DFT results

MgCd4Se5 (space group R3m) by GGA-PBEsol → bulk modulus B 51 GPa
Hf2TaV3N6 (space group R32) by GGA-PBEsol → bulk modulus B 311 GPa
Mg3AuCu2 (space group #164) by GGA-PBEsol → bulk modulus B 82 GPa
Hg2Zn3S4Se (space group #160) by Stillinger-Weber (force field) → bulk modulus B 80 GPa